Calculated properties

We ran hybrid DFT (HSE06) on a Ga DB (N_3 back-bonds) with added Cl, SiO₂ on polar GaN, near-interface (0.6 Å into the GaN from interface 1, the Ga face, (0001), of GaN against SiO2) (remark: one site in one model; the site was built around H, so may be tight; a lower structure may be missing; the passivant doesn't stay bonded at the defect; the defect moves or rebonds away from this site; not checked against measurements) and found that its passivation energy ΔE_pass w.r.t. molecular Cl₂ at E_F − E_VBM = E_g/2 in GaN (< 0 if exothermic) is -1.12 eV and its passivation reaction energy (negative if exothermic) from HCl, releasing 1/2 H₂, Fermi level at mid-gap of GaN is -0.14 eV.

We ran rev-vdW-DF2//r2SCAN+rVV10 on CH4 adsorbed on fluorinated monoclinic ZrO2(001), with 7.5 bridging F per nm² (coverage 0.93 per nm², intact) (remark: not checked against measurements) and found that its energy of adsorption, negative when adsorption is favorable is -0.20 eV.